Task: estimate the harmonic transition-state theory on r2SCAN+rVV10//rev-vdW-DF2 result for the surface reaction CNCO_ads → CN_ads + CO_ads over Ru(10-15) (remark: the same calculation in rev-vdW-DF2 missed its lab check on barriers; no saddle was found on the path).
Answer: log10 of the forward rate constant in s⁻¹ (200 °C) 13.0, log10 of the forward rate constant in s⁻¹ (300 °C) 13.0, log10 of the forward rate constant in s⁻¹ (400 °C) 13.1 and log10 of the backward rate constant in s⁻¹ (300 °C, per site at unit coverages) -2.1

Q: What does harmonic transition-state theory on r2SCAN+rVV10//rev-vdW-DF2 give for the dissociation of adsorbed C$_{2}$H$_{6}$ into adsorbed C$_{2}$H$_{5}$ and H on Rh(111) (remark: the same calculation in rev-vdW-DF2 missed its lab check on barriers; the slab's lower magnetic state isn't used)?
A: The log10 of the forward rate constant in s⁻¹ (200 °C) is 7.5, the log10 of the forward rate constant in s⁻¹ (300 °C) is 8.3, the log10 of the forward rate constant in s⁻¹ (400 °C) is 8.8, the log10 of the backward rate constant in s⁻¹ (300 °C, per site at unit coverages) is 7.7 and the log10 of the reaction probability per collision from the gas (300 °C) is -2.4.

Task: estimate the harmonic transition-state theory on RPBE//rev-vdW-DF2 result for the elementary step MoOF$_{4}$* + H* → MoOF$_{3}$* + HF* on Mo(110) (remark: the saddle is only one stage's, and another may be higher; DFT didn't follow the whole path).
Answer: log10 of the forward rate constant in s⁻¹ (200 °C, per site at unit coverages) -3.0, log10 of the forward rate constant in s⁻¹ (300 °C, per site at unit coverages) -0.2, log10 of the forward rate constant in s⁻¹ (400 °C, per site at unit coverages) 1.8 and log10 of the backward rate constant in s⁻¹ (300 °C, per site at unit coverages) 4.1

Q: What does harmonic transition-state theory on rev-vdW-DF2 give for the reaction Cu(dmap)2* → Cu(CH3N(CH3)CH2C(CH3)O)(dmap)* + H* on Al-terminated θ-CuAl2(001) precovered with 1.6 dmap per nm² (1.83 nm² cell, dmap: 1-dimethylamino-2-propoxide) (remark: this method missed its lab check on clean surfaces' barriers; the layer rearranges into a higher form than its reference, and a lower one may exist; may be too fast, as any rise to the separated fragments isn't counted)?
A: The log10 of the forward rate constant in s⁻¹ (200 °C) is 1.8, the log10 of the forward rate constant in s⁻¹ (300 °C) is 3.9, the log10 of the forward rate constant in s⁻¹ (400 °C) is 5.3 and the log10 of the reaction probability per collision from the gas (300 °C, if the layer doesn't block it) is 0.0.

Task: estimate the harmonic transition-state theory on optB88-vdW//rev-vdW-DF2 result for SiHF$_{2}$* → SiHF* + F* on the Si-terminated NbSi$_{2}$(10-12) surface (remark: the same calculation in rev-vdW-DF2 missed its lab check on barriers).
Answer: log10 of the forward rate constant in s⁻¹ (200 °C) 8.3, log10 of the forward rate constant in s⁻¹ (300 °C) 9.0 and log10 of the forward rate constant in s⁻¹ (400 °C) 9.5

Task: estimate the harmonic transition-state theory on RPBE//rev-vdW-DF2 result for the reaction N(CH3)2* → CH3NCH2* + H* on Hf/N-terminated HfN(100) (remark: the program warned about an electronic state; the barrier may be too low, as DFT didn't follow the whole path).
Answer: log10 of the forward rate constant in s⁻¹ (200 °C) 2.2, log10 of the forward rate constant in s⁻¹ (300 °C) 3.9, log10 of the forward rate constant in s⁻¹ (400 °C) 5.1 and log10 of the backward rate constant in s⁻¹ (300 °C, per site at unit coverages) 4.4

Task: estimate the harmonic transition-state theory on r2SCAN+rVV10//rev-vdW-DF2 result for the dissociation of HN(CH$_{3}$)$_{2}$* into N(CH$_{3}$)$_{2}$* and H* on N-terminated ε-TaN(10-11) (remark: the same calculation in rev-vdW-DF2 missed its lab check on barriers).
Answer: log10 of the forward rate constant in s⁻¹ (200 °C) 5.6, log10 of the forward rate constant in s⁻¹ (300 °C) 6.9, log10 of the forward rate constant in s⁻¹ (400 °C) 7.8, log10 of the backward rate constant in s⁻¹ (300 °C, per site at unit coverages) -2.3 and log10 of the reaction probability per collision from the gas (300 °C) 0.0

Q: What does harmonic transition-state theory on r2SCAN+rVV10//rev-vdW-DF2 give for the reaction CH3CH2C(O)CHCHCHCH* → CH3CH2C(O)CCHCHCH* + H* on Co(0001) (remark: the same calculation in rev-vdW-DF2 missed its lab check on barriers)?
A: The log10 of the forward rate constant in s⁻¹ (200 °C) is 5.6, the log10 of the forward rate constant in s⁻¹ (300 °C) is 6.9, the log10 of the forward rate constant in s⁻¹ (400 °C) is 7.9 and the log10 of the backward rate constant in s⁻¹ (300 °C, per site at unit coverages) is 4.4.

Task: estimate the harmonic transition-state theory on rev-vdW-DF2 result for the dissociation of adsorbed WOCl$_{2}$ into adsorbed WCl$_{2}$ and O on W(110) (remark: this method missed its lab check on barriers; no saddle, as the path falls straight to the products).
Answer: log10 of the forward rate constant in s⁻¹ (200 °C) 8.7, log10 of the forward rate constant in s⁻¹ (300 °C) 9.3, log10 of the forward rate constant in s⁻¹ (400 °C) 9.7 and log10 of the backward rate constant in s⁻¹ (300 °C, per site at unit coverages) 1.7

Task: estimate the harmonic transition-state theory on optB88-vdW//rev-vdW-DF2 result for CHOH* → COH* + H* on the Al-terminated Al$_{3}$Ta(110) surface (remark: the same calculation in rev-vdW-DF2 missed its lab check on barriers).
Answer: log10 of the forward rate constant in s⁻¹ (200 °C) 3.6, log10 of the forward rate constant in s⁻¹ (300 °C) 5.5, log10 of the forward rate constant in s⁻¹ (400 °C) 6.8 and log10 of the backward rate constant in s⁻¹ (300 °C, per site at unit coverages) 9.8

Task: estimate the harmonic transition-state theory on r2SCAN+rVV10//rev-vdW-DF2 result for the reaction Ni(dmap)* → Ni(CH3N(CH3)CH2C(CH3)O)* + H* on Si-terminated NiSi2(111) (dmap: 1-dimethylamino-2-propoxide) (remark: the same calculation in rev-vdW-DF2 missed its lab check on barriers; the barrier may be too low, as DFT didn't follow the whole path).
Answer: log10 of the forward rate constant in s⁻¹ (200 °C) -1.6, log10 of the forward rate constant in s⁻¹ (300 °C) 1.0, log10 of the forward rate constant in s⁻¹ (400 °C) 2.9 and log10 of the backward rate constant in s⁻¹ (300 °C, per site at unit coverages) 6.7

Task: estimate the harmonic transition-state theory on RPBE//rev-vdW-DF2 result for the elementary step NH$_{2}$* + O* → NH* + OH* on Cu(111).
Answer: log10 of the forward rate constant in s⁻¹ (200 °C, per site at unit coverages) 5.8, log10 of the forward rate constant in s⁻¹ (300 °C, per site at unit coverages) 7.0, log10 of the forward rate constant in s⁻¹ (400 °C, per site at unit coverages) 7.9 and log10 of the backward rate constant in s⁻¹ (300 °C, per site at unit coverages) 6.2

Q: What does harmonic transition-state theory on rev-vdW-DF2 give for the loss of one Br atom from adsorbed Ti(NH$_{3}$)Br$_{2}$ to the N/Ti-terminated TiN(100) surface, leaving Ti(NH$_{3}$)Br* and Br* (remark: this method missed its lab check on barriers)?
A: The log10 of the forward rate constant in s⁻¹ (200 °C) is 2.8, the log10 of the forward rate constant in s⁻¹ (300 °C) is 4.8 and the log10 of the forward rate constant in s⁻¹ (400 °C) is 6.2.

Q: What does harmonic transition-state theory on rev-vdW-DF2 give for the reaction NiO(Cp)* → NiO* + (Cp)* on Ni(111) (remark: this method missed its lab check on barriers)?
A: The log10 of the forward rate constant in s⁻¹ (200 °C) is 8.2, the log10 of the forward rate constant in s⁻¹ (300 °C) is 9.0, the log10 of the forward rate constant in s⁻¹ (400 °C) is 9.6 and the log10 of the backward rate constant in s⁻¹ (300 °C, per site at unit coverages) is 10.4.

Task: estimate the harmonic transition-state theory on rev-vdW-DF2 result for the loss of one O atom from adsorbed HCO to the Co/Si-terminated CoSi$_{2}$(110) surface, leaving CH* and O* (remark: this method missed its lab check on barriers).
Answer: log10 of the forward rate constant in s⁻¹ (200 °C) 8.7, log10 of the forward rate constant in s⁻¹ (300 °C) 9.4, log10 of the forward rate constant in s⁻¹ (400 °C) 9.9 and log10 of the backward rate constant in s⁻¹ (300 °C, per site at unit coverages) -3.8

Task: estimate the harmonic transition-state theory on optB88-vdW//rev-vdW-DF2 result for bond scission in MoO(NH$_{3}$)Cl* to give MoOCl* and NH$_{3}$* on a β-Mo$_{2}$N(001) slab terminated by Mo and N atoms (remark: the same calculation in rev-vdW-DF2 missed its lab check on barriers).
Answer: log10 of the forward rate constant in s⁻¹ (200 °C) 7.3, log10 of the forward rate constant in s⁻¹ (300 °C) 8.4 and log10 of the forward rate constant in s⁻¹ (400 °C) 9.1

Q: What does harmonic transition-state theory on optB88-vdW//rev-vdW-DF2 give for CHOH* decomposition to CH* + OH* on an Si-terminated IrSi(011) slab with axes labelled so that b < a < c (remark: the same calculation in rev-vdW-DF2 missed its lab check on barriers)?
A: The log10 of the forward rate constant in s⁻¹ (200 °C) is 12.4, the log10 of the forward rate constant in s⁻¹ (300 °C) is 12.4, the log10 of the forward rate constant in s⁻¹ (400 °C) is 12.4 and the log10 of the backward rate constant in s⁻¹ (300 °C, per site at unit coverages) is 5.0.

Q: What does harmonic transition-state theory on rev-vdW-DF2 give for the elementary step CH$_{3}$CH$_{2}$C* → CH$_{3}$CHC* + H* on Si-terminated MoSi$_{2}$(10-11) (hexagonal phase) (remark: this method missed its lab check on barriers)?
A: The log10 of the forward rate constant in s⁻¹ (200 °C) is 10.2, the log10 of the forward rate constant in s⁻¹ (300 °C) is 10.6, the log10 of the forward rate constant in s⁻¹ (400 °C) is 10.9 and the log10 of the backward rate constant in s⁻¹ (300 °C, per site at unit coverages) is 8.5.

Q: What does harmonic transition-state theory on r2SCAN+rVV10//rev-vdW-DF2 give for the reaction TiBr* + H* → Ti* + HBr* on Si-terminated C49-TiSi2(021) (axes a < c < b) (remark: the same calculation in rev-vdW-DF2 missed its lab check on barriers; only an estimate, as no saddle converged)?
A: The log10 of the forward rate constant in s⁻¹ (200 °C, per site at unit coverages) is -14.7, the log10 of the forward rate constant in s⁻¹ (300 °C, per site at unit coverages) is -9.8, the log10 of the forward rate constant in s⁻¹ (400 °C, per site at unit coverages) is -6.4 and the log10 of the backward rate constant in s⁻¹ (300 °C, per site at unit coverages) is 11.9.

Task: estimate the harmonic transition-state theory on rev-vdW-DF2 result for hydrogen loss from adsorbed CH$_{2}$OH (CH$_{2}$OH* → HCHO* + H*) on the Ni/Si-terminated NiSi(010) slab with bulk axes b < a < c (remark: this method missed its lab check on barriers).
Answer: log10 of the forward rate constant in s⁻¹ (200 °C) 11.1, log10 of the forward rate constant in s⁻¹ (300 °C) 11.4, log10 of the forward rate constant in s⁻¹ (400 °C) 11.7 and log10 of the backward rate constant in s⁻¹ (300 °C, per site at unit coverages) 3.2

Task: estimate the harmonic transition-state theory on optB88-vdW//rev-vdW-DF2 result for the reaction Al(C2H5)Br* → AlBr* + C2H5* on Al/Sc-terminated Al3Sc(111) (remark: the same calculation in rev-vdW-DF2 missed its lab check on barriers).
Answer: log10 of the forward rate constant in s⁻¹ (200 °C) 0.0, log10 of the forward rate constant in s⁻¹ (300 °C) 2.0, log10 of the forward rate constant in s⁻¹ (400 °C) 3.5 and log10 of the backward rate constant in s⁻¹ (300 °C, per site at unit coverages) 6.1

Task: estimate the harmonic transition-state theory on rev-vdW-DF2 result for the reaction RuH2* + H* → RuH* + H2* on Ru/Si-terminated CsCl-type RuSi(110) (remark: this method missed its lab check on barriers; the path may rise further; only an estimate, as no saddle converged).
Answer: log10 of the forward rate constant in s⁻¹ (200 °C, per site at unit coverages) 6.4, log10 of the forward rate constant in s⁻¹ (300 °C, per site at unit coverages) 7.5, log10 of the forward rate constant in s⁻¹ (400 °C, per site at unit coverages) 8.2 and log10 of the backward rate constant in s⁻¹ (300 °C, per site at unit coverages) 12.1

Q: What does harmonic transition-state theory on rev-vdW-DF2 give for the surface reaction CHCHO_ads → HCO_ads + CH_ads over Ir(211) (remark: this method missed its lab check on barriers)?
A: The log10 of the forward rate constant in s⁻¹ (200 °C) is 3.1, the log10 of the forward rate constant in s⁻¹ (300 °C) is 4.8, the log10 of the forward rate constant in s⁻¹ (400 °C) is 6.0 and the log10 of the backward rate constant in s⁻¹ (300 °C, per site at unit coverages) is 0.0.